Compound & Space group & Theory & Mass density [g/cm^3] & Nearest-neighbor distance averaged over all atoms [angstrom] & Lattice parameter a [angstrom] & b lattice parameter [angstrom] & Cell length c [angstrom] & Conventional unit-cell parameter β [degrees] \\
\hline
Li4H8O4Br3Cl & #6 & DFT-PBEsol & 2.624 & 1.451 & 5.527 & 7.696 & 5.578 & 91.06 \\